Calculated properties

IrRh3 [I4/mmm], Mn substituting for Rh (site 1 of 2), 1 in 24 / GGA-PBEsol / DOS near EF (about ±0.4 eV): 1.188 states/eV per atom / spin polarization around the Fermi energy: 1.02 % / max. atomic spin moment ms: 2.857 μ_B
YRh2PdGa4 [R-3m], neutral Ga-on-Pd antisite, 32-atom cell / GGA-PBEsol / DOS near EF (about ±0.4 eV): 0.462 states/eV per atom